Calculated properties

| compound | functional | ΔZPE at the permeation transition state relative to the gas phase [eV] |
|---|---|---|
| isolated H<sub>2</sub>S molecule on defect-free, free-standing hexagonal bilayer SiO<sub>2</sub> | r2SCAN+rVV10 | 0.103 |
| individual Kr atom on a suspended, defect-free hexagonal bilayer SiO<sub>2</sub> membrane | r2SCAN+rVV10 | 0.024 |
| one Ne atom on free-standing pristine monolayer 1H-WS2 | r2SCAN+rVV10 | 0.061 |
| one Kr atom on free-standing monolayer h-BN with a triangular nine-atom hole (six B and three N) whose 9 rim atoms each carry one H | r2SCAN+rVV10 | 0.011 |
| free-standing porous graphene (one hexagon of six atoms removed, all 6 edge atoms singly H-terminated) with one HF molecule on it | r2SCAN+rVV10 | 0.068 |
| one Xe atom on free-standing graphene with a six-atom hole (one ring) whose 6 rim atoms each carry one H | r2SCAN+rVV10 | 0.019 |